With DFT (r2SCAN), we obtain for the Ca-Ir-Ga compound Ca2Ir5Ga4 [Fmmm] an average QTAIM atomic volume of Ca of 13.8 Å³, an average QTAIM atomic volume of Ir of 23.6 Å³ and an average QTAIM atomic volume of Ga of 13.9 Å³.
With DFT (r2SCAN), we obtain for the Rh-Pt compound RhPt [C2/m] an average QTAIM atomic volume of Rh of 13.5 Å³ and an average QTAIM atomic volume of Pt of 15.5 Å³.